Calculated properties

PET-OMat-S+D3(BJ) (machine-learned potential) run on SrCuBiSe₃ (#11) finished: shear modulus (Hill average) = 23.76 GPa, Young's modulus (Hill average) = 60.80 GPa, Poisson's ratio (Hill average) = 0.280, longitudinal speed of sound in a polycrystal = 3.471 km/s, transverse speed of sound in a polycrystal = 1.920 km/s, elastic Debye temperature = 216.0 K
DFT-PBEsol run on Sr₂CdO₃(101̄0) surface (#164), film 9.2 angstroms in thickness finished: computed smallest direct gap = 1.586 eV
vdW-DF-cx run on Rb₂AgNbS₄, (010)-cut slab, ~14 Å thick, outermost S replaced by Te finished: electron affinity = 3.4 eV
DFT (LDA) run on TiWB₂ (#26), neutral Ti_W, supercell of 32 atoms finished: density of states within about 0.4 eV of the Fermi level = 0.240 states/eV per atom
vdW-DF2 run on FeSi-type PtAl(001) surface, film 4.9 angstroms in thickness (remark: doubtful: it includes the strain energy of another functional's geometry) finished: surface energy = 1.0 J/m2
DFT-PBEsol run on ScMnGe (I4/mmm), (001) surface, 13.4 Å film finished: mean distance to the nearest neighbour = 2.566 Å, distance between the film's outermost nuclei = 10.80 Å, shortest distance between two atoms = 2.486 Å
DFT-HSE06 run on Sn₅S₆Se₄, free-standing 2D crystal finished: ionization potential = 6.8 eV
DFT-PBEsol run on GdP₅(001) surface (#11), film 15.5 angstroms in thickness finished: ionization potential = 4.8 eV
DFT-HSE06 run on rutile (titania), Se_Ti, 1 in every 8 substituted finished: computed widest gap near the Fermi level = 3.044 eV, computed gap between filled and empty levels = 3.044 eV [measured: undoped TiO2 (rutile, P42/mnm): band gap = 3.05 eV (crystalline)]
DFT (LDA) run on CsHgBrI₂(110) surface (#11), film 10.2 angstroms in thickness finished: electron affinity = 4.1 eV
DFT-r2SCAN run on Ca₂RhPt₃ (#166), neutral Oᵢ, supercell of 24 atoms finished: density of states within about 0.4 eV of the Fermi level = 0.472 states/eV per atom
DFT-HSE06 run on Cs₂SiH₆ (#225) finished: volume = 17 Å³/atom
r²SCAN+D3(BJ) run on zinc-blende gallium antimonide (#216), Rh_Ga, 1 in every 16 substituted (remark: doubtful) finished: net spin moment of the cell = 2 μB, largest spin moment on one atom = 0.724 μB
PET-OMAD-S (machine-learned potential) run on AgBr3 (R-3m) finished: volume = 30 Å³/atom
rVV10 run on LiH2N (C2/c), sheet, 3 layers finished: electron effective mass = 0.55 m_e
r²SCAN+D3(BJ)-ATM+SOC run on Cd₃S₂Te(010) surface (#44), film 19.3 angstroms in thickness (remark: doubtful: it includes the strain energy of another functional's geometry) finished: surface energy = 0.5 J/m2
DFT-r2SCAN run on Ga4AlAs5 (I-4m2) finished: lattice constant a = 4.011 Å, lattice constant c = 28.32 Å
r²SCAN+SOC run on Zr₄PdAg (#123) finished: density of states within about 0.4 eV of the Fermi level = 0.591 states/eV per atom
DFT-PBEsol run on Nb₃Mo₃AgAl (#146) finished: bulk modulus = 205 GPa
DFT-r2SCAN run on Ti₂Si(101̄0) surface (#194), film 7.6 angstroms in thickness finished: computed band gap = 0.0 eV
DFT-r2SCAN run on Ti3Pd3SiGe2 (P-62m) finished: density of states within about 0.4 eV of the Fermi level = 0.584 states/eV per atom, energy of mixing from TiPdGe and TiPdSi in the P-62m structure = -10.74 meV/atom
SCAN run on V3GaC (Cmcm) finished: density of states within about 0.4 eV of the Fermi level = 0.636 states/eV per atom
DFT-r2SCAN run on Hf5Zr3N8 (P2/m), C substituting for N (site 1 of 4), 12.5% C finished: lattice constant a = 5.598 Å, lattice constant b = 3.217 Å, lattice constant c = 10.69 Å, mean distance from the doped site to its 6 nearest neighbours = 2.264 Å, change in volume per atom = 1.090 %
HISS run on Na2FeSe2 (Ibam), neutral Na vacancy, 30-atom cell (remark: not the ground state) finished: net spin moment of the cell = 25 μB, largest spin moment on one atom = 3.814 μB